Computed values

CuNbO3 [P2_1/c], hole carriers
functional: r2SCAN+SOC
remark: The undoped crystal's own electrons and holes change the coefficient by 10 μV/K or more up to 10¹⁸ per cm³ at 600 K and up to 10²⁰ at 900 K, and the second set's often at heavier doping and lower temperature too. Those values, of which some even have their sign reversed, hang on the gap, and on giving electrons and holes the same relaxation time. r2SCAN usually makes a gap too narrow. HSE06 gives these bands a gap of 1.80 eV
thermopower at 300 K for a doping level of 1e+18 cm⁻³: 728 uV/K
thermopower at 300 K for a doping level of 1e+19 cm⁻³: 530 uV/K
thermopower at 300 K for a doping level of 1e+20 cm⁻³: 333 uV/K
thermopower at 300 K for a doping level of 1e+21 cm⁻³: 145 uV/K

La3Zn3Ge2SbO14 [P321], mobile electrons
functional: HSE06+SOC
thermopower at 300 K for a doping level of 1e+18 cm⁻³: -390 uV/K
thermopower at 300 K for a doping level of 1e+19 cm⁻³: -200 uV/K
thermopower at 300 K for a doping level of 1e+20 cm⁻³: -62 uV/K